Sn2Ge3 in Imm2 by HSE06 -> calculated energy band gap 0.00 eV